Calculated properties

[r²SCAN+rVV10] shorted capacitor of wurtzite Al0.67Sc0.33N (0001) on Pt(111) and under W-ended WN(0001), 8 cation planes thick, ordered alloy with zigzag chains of the rarer cation, fcc Pt and NiAs-type WN strained to fit the film, abrupt single-domain model, polarized away from the top interface, at the interface that the polarization points away from (remark: not checked against measurements): areal density of contacts from the film's N to the electrode's W = 25.3 per nm², shortest length of contacts from the film's N to the electrode's W = 2.24 Å, mean length of contacts from the film's N to the electrode's W = 2.31 Å, areal density of contacts from the film's Al to the electrode's W = 14.5 per nm², shortest length of contacts from the film's Al to the electrode's W = 2.63 Å, mean length of contacts from the film's Al to the electrode's W = 2.85 Å
[B3LYP-D4/C-PCM with no outer waters] aqueous [Ni(HO2)(H2O2)(O2)(H2O)3], octahedral, quartet, ligand bound by 2 O and 1 OH, protonated at O ×2 and coordinated O; ligand, in any protonation state: peroxide (remark: a ligand is largely a radical, so the oxidation state is only formal): shortest bond length from Ni to the ligand's O = 2.011 Å, longest bond length from Ni to the ligand's O = 2.052 Å, bond length from Ni to the ligand's OH = 2.179 Å, shortest bond length from Ni to water = 2.089 Å, longest bond length from Ni to water = 2.115 Å
[rev-vdW-DF2] Al(CH3)3 adsorbed on Rh(111) precovered with 1.3 hfac per nm², 1.57 nm² cell, hfac: hexafluoroacetylacetonate (remark: an adsorbed state may be short-lived): net Bader charge on the adsorbate = 0.93 e, work function change on adsorption = -0.41 eV, highest harmonic wavenumber of the adsorbate = 3033 cm-1
[r²SCAN with semicore states] amorphous indium gallium oxide with an atomic In:Ga ratio of 1:1, Ga atom (bonded to 5 O at 1.82 to 2.10 Å), defect-free, quenched sample 6 (remark: such values missed their lab check; a learned potential made the glass): quadrupole coupling C_Q of ⁷¹Ga = -17.6 MHz
[rev-vdW-DF2] surface reaction HCN* → CH* + N* on Al3Sc (111), Al/Sc-terminated, carrying 12.1 N per nm² beforehand, 1.16 nm² cell (remark: not checked against measurements; the surface itself rearranges; the layer rearranges into a higher form than its reference, and a lower one may exist; the layer rearranges into a lower form than its reference; the layer has a lower arrangement that the search missed; may include a further rebuilding of the surface): reaction energy (each species adsorbed separately) = -1.69 eV
[r²SCAN on r²SCAN+rVV10 geometries] vacuum-separated HfO2 (001) slab containing 6 cation planes and constructed from the non-centrosymmetric orthorhombic structure (space group Pca2_1), polar axis c, 1×2 cell, with 2 × (OH⁻ added on the positive face and H⁺ added on the negative face), doped with 1 Be for Hf and 1 O vacancy per 52 Å² cell, dopants in the outermost cation layer at the polarization's negative face (remark: the same calculation in r2SCAN+rVV10 missed its lab check; includes a lasting rearrangement of the host; includes a rearrangement of a face with the dopants in the middle): segregation energy from the film's middle (negative if favorable) = -1.268 eV per Be
[hybrid DFT (HSE06)] interstitial H atom located within the sheet of suspended monolayer GaS (remark: such sites, shapes and spins missed their lab check): net spin moment (charge +1) = 0.0 μB, distance from the H atom to its nearest neighbour, Ga (charge +1) = 1.69 Å, Bader charge of the H atom (charge +1) = -0.47 e, net spin moment (charge 0) = 1 μB, distance from the H atom to its nearest neighbour, Ga (charge 0) = 1.91 Å, Bader charge of the H atom (charge 0) = -0.39 e
[r²SCAN+rVV10] amorphous SiO2 with 4.1 OH per nm², band of the rock of CH2 bonded to two C (mixed with the rock of CH3 bonded to C; one mode per cell) at the reacting site before the step O-H* + O-Ru(EtCp)* → (O)2Ru* + EtCpH (earlier: Ru(EtCp)(dmpd) binds at O-H and loses dmpd as Hdmpd; dmpd = 2,4-dimethylpentadienyl), 1.5 nm² cell (remark: such values missed their lab check in r2SCAN+rVV10; one small patch, and a learned potential made the glass): harmonic wavenumber = 793 cm-1, harmonic wavenumber with D in place of H = 607 cm-1
[r²SCAN on HSE06 geometries] zircon-type hafnium orthosilicate, titanium on the hafnium site (Ti_Hf), charge +1, spin 1/2, about C1 symmetry, nucleus: O with 1 Si at 1.67 Å and 1 Hf at 2.13 Å, with the most spin (remark: in a test radical the isotropic part was over 25% off the all-electron value): isotropic ¹⁷O hyperfine coupling a = -77.5 MHz, axial ¹⁷O hyperfine coupling b (A∥ = a + 2b) = -89.0 MHz
[r²SCAN+rVV10] InGaZnO4 with an amorphous structure, reaction In-O + H2 → In-H + H-O of one molecule with one In-O bond, lowest found in a search over such bonds (remark: this method missed its lab check on reaction energies; a learned potential made the glass; the search is unsure in glasses with a metal; reducing the cations instead may be far more favourable; may be too high, as the bonds picked for it gave no value; includes a lasting rearrangement of the glass): reaction energy (from the free gas and the empty glass, negative if favourable) = -0.14 eV
[hybrid DFT (HSE06)] zinc(II) oxide, silver-sodium pair (Ag_Zn–Na_Zn), in its lowest form at each charge (remark: the pair may not be bound; not checked against measurements): relaxation volume (charge -2, Fermi level at the valence band top) = 12.7 Å³, relaxation volume (charge -2, Fermi level at the conduction band bottom) = 7.5 Å³, slope of the formation energy with tensile biaxial strain in the (001) plane (charge -2, Fermi level at the valence band top) = -131 meV/%, slope of the formation energy with tensile strain under uniaxial stress along [100] (charge -2, Fermi level at the valence band top) = -37 meV/%
[spin-polarized r²SCAN+rVV10 on geometries relaxed without spin] wurtzite Al0.67Sc0.33N(0001) capacitor with short-circuited Mo(110) electrodes, 8 cation planes thick, ordered alloy with zigzag chains of the rarer cation, bcc Mo strained to fit the film, single domain, with Y in place of all the outermost cations at its top interface, at the bottom electrode (remark: the same calculation in r2SCAN+rVV10 missed its lab check; an interface reacted; carriers spilled into the film in r2SCAN+rVV10, so barriers and fields reflect a pinned band edge, not the interface; includes any change in the interface's bonding): change in the electron barrier on polarization switching (pointing away from the electrode minus toward it) = -0.55 eV
[r²SCAN on HSE06 geometries] HZO (Pc, monoclinic), magnesium-hydrogen pair (Mg_Hf–H_i), polar orthorhombic phase, Hf and Zr in alternate (001) planes, charge 0, spin 1/2, about C1 symmetry, nucleus: O with 1 Hf at 2.00 Å, 1 Zr at 2.10 Å and 1 Mg at 2.13 Å, 2.65 Å from the atom with the most spin (remark: this charge is never the stable one): quadrupole coupling eQVzz/h of ¹⁷O = -0.85 MHz, net spin on the atom (in its Voronoi cell) = 0.070 electrons
[rev-vdW-DF2] bare Ag(111) substrate, ordered monolayer of the phosphonic acid C6H7O3P (R-PO(OH)2 → RPO3H* + ½ H2, R = phenyl), 3.97 molecules per nm², 2 per cell (remark: this kind of calculation missed its lab check): monolayer thickness (from the uncoated surface's top atom to the molecules', not counting H) = 6.9 Å
[HSE06 on r²SCAN geometries] α-Ga2O3 (R-3c) with Ta on 6.25% of the Ga sites (2.6×10²¹ cm⁻³), periodic array of neutral dopants, at the undoped r2SCAN lattice, no spin-orbit coupling (remark: not checked against measurements; dopant states pin the Fermi level, so the carrier count is an estimate): Fermi level above the conduction band edge = 0.455 eV
[r²SCAN on HSE06 geometries] monoclinic zirconium dioxide, fluorine-titanium pair (F_O–Ti_Zr), charge -1, spin 1, on the O site with 3 Zr at a mean 2.09 Å, about C1 symmetry, nucleus: Zr with 7 O at 2.09 to 2.27 Å, 3.28 Å from the atom with the most spin (remark: not checked against measurements): quadrupole coupling eQVzz/h of ⁹¹Zr = 13.7 MHz
[r²SCAN+rVV10] a-SiO2 (1 OH per 6 Si, Si36O75H6 supercell), reaction Si-OH + H2S → Si-SH + H2O of one molecule with one Si-OH bond, at one 1.62 Å bond picked for a low product, with the attacked Si bonded to 4 O, and the leaving O to 1 H and 1 Si at an angle of 118° to the bond, with the molecule beside it, before it reacts (remark: the glass is a bond-switching model): Bader charge of the attacked Si = 3.25 e, Bader charge of the leaving O = -1.49 e, Bader charge of the molecule's S = 0.03 e, Bader charge of the transferred H = 0.00 e
[r²SCAN ΔSCF on r²SCAN+rVV10 geometries] AlN(0001), with NH2 on three in four of the top Al atoms and NH3 on the rest, Al atom (bonded to 3 C, and to N of the surface) of intact adsorbed AlEt3, coverage 1.00 per nm² (remark: its lab check passed, but had no case like this; the slab has an unscreened polarization field): final-state (screening) part of the Al 2p3/2 shift (relative to the substrate's own line) = 0.28 eV
[BEEF-vdW on rescaled rev-vdW-DF2 geometries] one Pd atom filling a single Ta vacancy 4.2 Å beneath the Si-terminated (10-12) facet of TaSi2 (remark: the same calculation in rev-vdW-DF2 missed its lab check on pure metals): substitution energy (Pd taken from solid Pd, Ta returned to solid Ta) = 1.96 eV
[transition-state theory on HSE06-D3(BJ)//r²SCAN+rVV10 with a ωB97M-V cluster correction] H-covered Si(001)-2×1, reaction GeH3SiH3(g) + H* → GeH3* + SiH4(g) (exchange with a surface group; the molecule's Ge atom gives one of its own H atoms to the leaving group, and takes the surface's) at a surface Ge atom next to Si, 2.36 nm² cell (remark: not checked against measurements): log10 of the rate constant of crossing the barrier in s⁻¹ (from the adsorbed state, 800 °C) = 6.3, log10 of the rate constant of crossing the barrier in s⁻¹ (from the adsorbed state, 1000 °C) = 7.5
[r²SCAN+rVV10//rev-vdW-DF2] Ta(HI)(NH)I4* → Ta(NH)I4* + HI* on TaN(10-11) (ε phase, N-term.) (remark: the same calculation in rev-vdW-DF2 missed its lab check; further bonds break past the saddle): activation barrier from the adsorbed reactant = 0.00 eV
[self-consistent HSE06 on r²SCAN+rVV10 geometries] shorted metal-ferroelectric-metal structure of Pca2_1 ZrO2(001) with N-terminated WN(0001) as top and bottom electrodes, 8 cation planes thick, NiAs-type WN strained to fit the film, abrupt single-domain model, polarization counted from cubic fluorite (remark: not checked against measurements; the electrode is strained by up to 6.8%; an electrode reconstructed; a hybrid is unreliable in the metal): out-of-plane electric field in the film (negative if it opposes the polarization) = 12.6 MV/cm
[LAK on r²SCAN geometries] amorphous 1:3:6 indium-gallium-zinc oxide, O atom (of a hydroxyl; neighbours In at 2.10 Å (which has 5 O), Zn at 2.26 Å (5 O), In at 2.28 Å (5 O); H at 0.990 Å; 0.99 Å from the defect) at an O vacancy holding two H (charge +2; as one H on metal and a hydroxyl; the missing O was bonded to 3 In and 1 Zn; nearest metals In at 2.2 Å, In at 2.4 Å, Zn at 2.5 Å, In at 3.1 Å and In at 3.2 Å) (remark: such values missed their lab check; a learned potential made the glass): quadrupole coupling C_Q of ¹⁷O = -5.50 MHz, field-gradient asymmetry η = 0.35
[DFT (r2SCAN)] gallium(III) oxide (R-3c, rhombohedral), corundum-type structure, in tension along [2-1-10], other stresses relaxed (remark: past the first instability in r2SCAN): transverse strain (along [01-10], at 11.6% tensile strain) = -3.2 %, transverse strain (along [01-10], at 12.1% tensile strain) = -3.3 %, transverse strain (along [01-10], at 12.5% tensile strain) = -3.3 %, transverse strain (along [01-10], at 13.1% tensile strain) = -3.4 %, transverse strain (along [01-10], at 13.8% tensile strain) = -3.5 %, transverse strain (along [01-10], at 15% tensile strain) = -3.7 %
[B3LYP-D4/C-PCM] transition state in the aqueous oxidation of the Ge-Ge bond of GeH2(GeH3)-GeH3 (a cluster model of germanium) by H2O2, 6 further explicit waters, etchant at 1 mol/L, one-step oxidation; at this point: 2 Ge-O bonds form, Ge-Ge breaks and O-O breaks: Ge-Ge distance (bond to the leaving group) = 2.541 Å, magnitude of the imaginary frequency = 546 cm-1, Ge-O distance (forming bond) = 2.191 Å, angle between the forming bond and the bond to the leaving group = 67 degrees
[HISS] H interstitial close to the Si(001)/HfO2 interface, 0.7 Å into the amorphous HfO2 from interface 1, the upper (001) face of Si against HfO2, bonded to 1 O at charge +1, bonded to 1 Hf + 1 Si at charge -1, Fermi level at the VBM of Si, against H2 molecules (remark: one site in one model; its depth differs with its charge; not checked against measurements): formation energy (charge +1) = -1.21 eV
[r²SCAN+rVV10 with HSE06 band edges] gamma-indium monoselenide (R3m, rhombohedral), argon interstitial (Ar_i), in the growth that favours it most, with chemical potentials relative to the elements of 0 eV for Ar (remark: a lower state may be missing; not converged with the cell's size; not checked against measurements): formation energy with Fermi level at valence band top (charge 0) = 1.64 eV
[PBEsol on HSE06 geometries] diamond cubic Si (Fd-3m), Se on Si's site next to Te on Si's site, charge +1, spin 1/2, about C3v symmetry, nucleus: Si with 3 Si at 2.33 to 2.35 Å and 1 Te at 2.57 Å, 4.83 Å from the atom with the most spin, mean of 3 alike (remark: probably depends on the cell's size; sensitive to the k-mesh): net spin on the atom (in its Voronoi cell) = 0.015 electrons
[LC-ωPBE-D3(BJ)/SMD//B3LYP-D4] Si-C bond cleavage of the Si(OH)3-CH2F cluster by the HF2⁻ anion in aqueous solution (pristine or plasma-exposed low-k film model), 3 further explicit waters, etchant at 1 mol/L, associative path (remark: this method missed its lab check): Gibbs energy of the reactant complex relative to the separated reactants (25 °C) = 12.8 kJ/mol, Gibbs energy of the first transition state relative to the separated reactants (Si-F forms and H transfer, 25 °C) = 43.2 kJ/mol, Gibbs energy of the intermediate relative to the separated reactants (adduct, 25 °C) = 34.0 kJ/mol, Gibbs energy of the second transition state relative to the separated reactants (Si-C breaks and H transfer, 25 °C) = 142.8 kJ/mol, Gibbs energy of the product complex relative to the separated reactants (25 °C) = -101.5 kJ/mol
[hybrid DFT (HSE06)] cubic Y2O3 (Ia-3), Ca on Y's site next to interstitial H, charge -1, spin 1/2, on the Y site with 6 O at a mean 2.28 Å, about C1 symmetry, nucleus: O with 4 Y at 2.25 to 2.32 Å, 2.76 Å from the atom with the most spin (remark: this charge is never the stable one): principal ¹⁷O hyperfine value (smallest in size) = -2.46 MHz, principal ¹⁷O hyperfine value (middle in size) = -2.51 MHz, principal ¹⁷O hyperfine value (largest in size) = -15.0 MHz, core-polarization part of the isotropic ¹⁷O hyperfine coupling = 3.33 MHz
[DFT (r2SCAN)] Ge (Fd-3m), interstitial Ge at the 90° Shockley partial, Burgers vector 1/6⟨112⟩, line along ⟨110⟩, glide plane (111), core structure: glide set, with the single-period reconstruction, one defect per 16.1 Å of line (remark: not checked against measurements): transition level above the bulk valence band (+2/0, in the bulk) = 0.17 eV
[PBE0-D3(BJ)//ωB97X-D3(BJ)] the gas-phase ligand exchange Ti(CH3)Cl3 + SiH2Cl2 → TiH(CH3)Cl2 + SiHCl3 (remark: not checked against measurements): activation enthalpy at 298 K (from separated reactants, singlet path) = 105.3 kJ/mol